crystal	symmetry	method	result
FeLa2OsSi4	Pm, no. 6	r²SCAN	unit-cell parameter a 4.251 Å; b lattice parameter 4.111 Å; unit cell dimension c 8.822 Å; crystallographic density D_x 7.061 g/cc; average nearest-neighbor distance 2.557 Å; average bond length from Os to its 4 closest atoms 2.346 Å
Sc4AsSe4	I4/m	r²SCAN	unit-cell parameter a 8.590 Å; unit cell dimension c 5.478 Å; crystallographic density D_x 4.689 g/cc; average nearest-neighbor distance 2.656 Å; average bond length from Se to its 5 closest atoms 2.744 Å